Calculated properties

amorphous In-Ga-Zn oxide (In:Ga:Zn = 3:1:2), O atom (bonded to 1 In, 1 Ga and 2 Zn at 1.88 to 2.38 Å), defect-free, quenched sample 7
functional: HSE06 on r²SCAN geometries
remark: such values missed their lab check; a learned potential made the glass
nuclear quadrupole coupling constant C_Q of ¹⁷O: 2.69 MHz

low-density a-InGaZnO₄ model with ρ = 5.24 g·cm⁻³, O atom (bonded to 1 In, 1 Ga and 1 Zn; 2.96 Å from the defect) at interstitial H (charge -1; as H on metal; nearest metals Zn at 1.6 Å, Zn at 1.7 Å, In at 3.3 Å, Zn at 3.4 Å and Zn at 3.4 Å)
functional: HSE06 on r²SCAN geometries
remark: such values missed their lab check; a learned potential made the glass; usually not the lowest form at this charge
nuclear quadrupole coupling constant C_Q of ¹⁷O: 4.84 MHz

amorphous In-Ga oxide (In:Ga = 1:1), O atom (bonded to 2 In and 1 Ga; 3.06 Å from the defect) at an O vacancy (charge +2; the missing O was bonded to 1 In and 2 Ga; nearest metals Ga at 1.8 Å, In at 2.3 Å, Ga at 2.7 Å, Ga at 2.8 Å and In at 3.2 Å)
functional: LAK on r²SCAN geometries
remark: such values missed their lab check; a learned potential made the glass; includes a lasting rearrangement of the glass
nuclear quadrupole coupling constant C_Q of ¹⁷O: 4.10 MHz

amorphous Ga2O3, O atom (bonded to 2 Ga; 1.63 Å from the defect) at interstitial H (charge +1; as a hydroxyl; nearest metals Ga at 2.4 Å, Ga at 2.4 Å, Ga at 2.7 Å, Ga at 2.7 Å and Ga at 2.7 Å)
functional: r2SCAN
remark: such values missed their lab check; a learned potential made the glass
nuclear quadrupole coupling constant C_Q of ¹⁷O: -5.33 MHz
quadrupolar asymmetry parameter ηQ: 0.61

amorphous In-Ga-Zn oxide (In:Ga:Zn = 2:2:1), O atom (bonded to 2 In and 1 Ga; 3.55 Å from the defect) at interstitial H (charge -1; as a hydroxyl; nearest metals Zn at 2.5 Å, In at 2.6 Å, In at 2.6 Å, Zn at 2.9 Å and Ga at 3.0 Å)
functional: LAK on r²SCAN geometries
remark: such values missed their lab check; a learned potential made the glass; metals trap two of the electrons, and in HSE06 such forms are almost never as stable as charge +1; includes a lasting rearrangement of the glass
nuclear quadrupole coupling constant C_Q of ¹⁷O: 4.49 MHz

amorphous indium gallium zinc oxide with an atomic ratio of In:Ga:Zn = 3:1:1, O atom (bonded to 2 In and 1 Zn; 2.11 Å from the defect) at interstitial H (charge -1; as a hydroxyl; nearest metals In at 2.5 Å, Zn at 2.7 Å, In at 2.7 Å, In at 2.8 Å and In at 3.1 Å)
functional: r2SCAN
remark: such values missed their lab check; a learned potential made the glass; it may ionize in a larger cell; metals trap two of the electrons, and in HSE06 such forms are almost never as stable as charge +1; includes a lasting rearrangement of the glass; the sign means little, as η is near 1
nuclear quadrupole coupling constant C_Q of ¹⁷O: 4.55 MHz
quadrupolar asymmetry parameter ηQ: 0.98

amorphous indium gallium zinc oxide with an atomic ratio of In:Ga:Zn = 1:3:2, O atom (bonded to 1 In, 1 Ga and 2 Zn at 1.89 to 2.24 Å), no defects, quench #3
functional: HSE06 on r²SCAN geometries
remark: such values missed their lab check; a learned potential made the glass
nuclear quadrupole coupling constant C_Q of ¹⁷O: -2.46 MHz

amorphous In-Zn oxide (In:Zn = 5:1), O atom (bonded to 4 In at 2.11 to 2.25 Å), defect-free, quenched sample 2
functional: r²SCAN with semicore states
remark: such values missed their lab check; a learned potential made the glass
nuclear quadrupole coupling constant C_Q of ¹⁷O: 1.47 MHz

amorphous indium gallium zinc oxide with an atomic ratio of In:Ga:Zn = 1:1:2, O atom (bonded to 2 In and 1 Ga; 3.39 Å from the defect) at an O vacancy (charge +2; the missing O was bonded to 2 Ga and 1 Zn; nearest metals Ga at 2.1 Å, Zn at 2.4 Å, Zn at 3.1 Å, Ga at 3.2 Å and Zn at 3.5 Å)
functional: LAK on r²SCAN geometries
remark: such values missed their lab check; a learned potential made the glass
nuclear quadrupole coupling constant C_Q of ¹⁷O: 4.85 MHz

amorphous In-Ga oxide (In:Ga = 1:2), O atom (bonded to 2 In and 2 Ga; 3.23 Å from the defect) at an O vacancy (charge 0; the missing O was bonded to 1 In and 3 Ga; nearest metals In at 1.8 Å, Ga at 1.9 Å, Ga at 2.3 Å, Ga at 2.3 Å and Ga at 3.2 Å)
functional: HSE06 on r²SCAN geometries
remark: such values missed their lab check; a learned potential made the glass
nuclear quadrupole coupling constant C_Q of ¹⁷O: -2.52 MHz

amorphous In-Ga-Zn oxide (In:Ga:Zn = 1:4:1), O atom (bonded to 3 Ga; 3.80 Å from the defect) at interstitial H (charge -1; as a hydroxyl; nearest metals Ga at 2.4 Å, In at 2.4 Å, Ga at 2.6 Å, Ga at 2.7 Å and Ga at 3.3 Å)
functional: r2SCAN
remark: such values missed their lab check; a learned potential made the glass; metals trap two of the electrons, and in HSE06 such forms are almost never as stable as charge +1; includes a lasting rearrangement of the glass
nuclear quadrupole coupling constant C_Q of ¹⁷O: 4.58 MHz
quadrupolar asymmetry parameter ηQ: 0.24

amorphous indium gallium zinc oxide with an atomic ratio of In:Ga:Zn = 3:2:1, O atom (bonded to 2 In and 2 Ga at 1.83 to 2.57 Å), no defects, quench #2
functional: r2SCAN
remark: such values missed their lab check; a learned potential made the glass; the sign means little, as η is near 1
nuclear quadrupole coupling constant C_Q of ¹⁷O: -2.85 MHz
quadrupolar asymmetry parameter ηQ: 0.96